Within PET-OMAD-S (machine-learned potential), HfC (P63mc) is found to have a formation energy per atom of -0.4 eV/atom. In experiments on HfC (Fm-3m), the formation enthalpy is -218.8 kJ/mol, or -1.134 eV/atom.
A (10-10)-oriented surface of MoP (molybdenum monophosphide) (P63/mmc, #194) (film thickness 5.5 Å) was studied in DFT (LDA), where its surface energy per unit area equals 1.9 J/m2.
Within DFT (PBE), a (110)-oriented surface of FeNi2Pt (Pmmm, #47) (film thickness 8.3 Å) (remark: doubtful: it includes the strain energy of another functional's geometry) is found to have a surface energy per unit area of 1.6 J/m2.
Within PBE+D3(BJ), the Vac_Se^0 defect (next to 3 Mo) in MoS2Se2Ta (P3m1, #156) (24-atom supercell) is found to have an average nearest-neighbor outward relaxation at the defect site of -0.030 Å and a largest displacement magnitude among host-lattice atoms of 0.045 Å.
MoO5Sn (Pmc21, #26) was studied in DFT (PBEsol), where its εs equals 9.
Within DFT (LDA), a (110)-oriented surface of AlRu2Ta (P4/mmm, #123) (film thickness 6.5 Å) is found to have an average DOS within approximately ±0.2 eV of the Fermi level of 0.759 states/eV per atom.
A (100)-oriented surface of ordered Hf0.5Zr0.5O2 (Pmmn, #59) (film thickness 5.4 Å) was studied in DFT (PBE) (remark: doubtful: it includes the strain energy of another functional's geometry), where its surface energy per unit area equals 1.7 J/m2.
Within DFT (PBE), the (100) surface of GaAl2SbAs2 (I-4m2) (8.4 Å film) is found to have a surface energy per unit area of 0.6 J/m2.
A (11-20)-oriented surface of CdHgSSe (R3m, #160) (film thickness 8.5 Å) was studied in DFT (PBEsol), where its mean NN distance equals 2.516 Å, its height difference between the highest and lowest nuclei in the film equals 7.081 Å and its shortest interatomic contact equals 2.466 Å.
Within PBE+D3(BJ), Sb substituting for Se in trigonal Se (P3121) (1 in 27) (remark: doubtful: it includes the strain energy of another functional's geometry) is found to have an energy of substitution of -0.5 eV.
Within r²SCAN+rVV10, N substituting for O (site 5 of 5) in Ag2Nb4O11 (R3c) (1 in 22) is found to have a total spin magnetic moment of the cell of 1 μB and a maximum atom-resolved spin moment of 0.326 μB.
Within DFT (PBEsol), the Gd_La defect in Co2Ge2La (I4/mmm, #139) (substituted fraction x = 1/5) is found to have a unit-cell edge length a of 3.994 Å, a unit-cell edge length c of 10.22 Å, an average nearest-neighbor distance at the 16-coordinate dopant site of 3.181 Å and a per-atom volume change ΔV/V0 of -1.401 %.